Calculated properties

strontium titanium tin oxide Sr2TiSnO6 (Fm-3m, No. 225) | MACE-MPA-0+D3(BJ) (machine-learned potential) (remark: doubtful: the cell and its end members may not have kept one structure) | E_mix (ref. SrTiO3 and SrSnO3, both Pm-3m) -6.484 meV atom⁻¹